{"formula": "bare m-HfO2(-111) surface", "case": "one impact of a neutral 50 eV Ne atom, normal incidence, impact line 0.80 Å from an O atom 1.2 Å below the top and 1.59 Å from a Hf atom 1.2 Å below the top, slab at 0 K, at peak force on the projectile", "xc": "PBEsol on r2SCAN geometries", "remark": "not checked against measurements; one trajectory, not a mean", "E_pot − E_pot(slab at rest, projectile at ∞) [eV]": 16.92}